Simulation summary

Within r²SCAN+rVV10, the (101) face of orthorhombic AgGeSbO5 (No. 33) (remark: may be polar) is found to have a surface energy of 1.21 J/m².

monoclinic V2BeB5 (No. 8) was studied in r2SCAN, where its density equals 4.26 g/cm³, its energy above competing phases equals 127 meV/atom, its cohesive energy equals 5.99 eV/atom and its states at Fermi level equals 0.23 per eV per atom.

The (-111) face of triclinic Mg2AsI6Br (No. 2) was studied in r2SCAN, where its surface energy equals 0.08 J/m².

The (10-10) face of hexagonal BP (No. 186) was studied in r²SCAN+rVV10, where its surface energy equals 2.16 J/m².

Within r2SCAN, Cd4In6Sb12Te (I-43m) is found to have a density of 5.11 g/cm³, an energy above competing phases of 85 meV/atom and a cohesive energy of 2.36 eV/atom.

hexagonal LiLuMo3O8 (No. 186) was studied in r2SCAN, where its magnetic moment equals 0.00 μB per atom.

Ga3Bi (Pbcm) was studied in r²SCAN+rVV10, where its magnetic moment equals 0.00 μB per atom.

orthorhombic Cs3AlCH2Te2 (No. 61) was studied in HSE06, where its calculated band gap equals 3.06 eV.

tetragonal KCuAl2Te4 (No. 82) was studied in DD-RSH-CAM with spin-orbit coupling, where its calculated band gap equals 1.86 eV.

The (11-20) face of hexagonal Cr3CoBe3B2 (No. 189) was studied in PBEsol, where its surface energy equals 3.44 J/m².

Within r2SCAN, Bi2O3 (Ia-3) is found to have a calculated band gap of 2.10 eV. As measured, Bi2O3 (phase not stated) has a band gap of 2.8 eV (n-type).

Within PBEsol, cubic Tl2GeCl6 (No. 225) is found to have a refractive index by PBEsol's electronic permittivity of 2.06 and a lowest phonon that joins the band edges of 2.9 meV.

hexagonal YSc3V2B12 (No. 191) was studied in r2SCAN, where its formation energy equals -0.82 eV per atom.

Within r²SCAN+rVV10, orthorhombic NaInTe2 (No. 72) is found to have a density of 5.27 g/cm³ and a cohesive energy of 2.93 eV/atom.

Within r²SCAN+rVV10, tetragonal Hf4NbTe4 (No. 87) is found to have a calculated band gap of 0.00 eV.

Within r²SCAN+rVV10, triclinic Al9O12(NO2)F2 (No. 2) is found to have a density of 3.54 g/cm³, an energy above competing phases of 50 meV/atom and a cohesive energy of 6.15 eV/atom.